Calculated properties

In experiments on CsI (B2 (CsCl type), Pm-3m), the band gap is 6.4 eV (at zero pressure).
Q: What does HSE06@PBE give for CsI [Pm-3m] (on the lattice of TlI)?
A: The computed band gap E_g is 4.68 eV.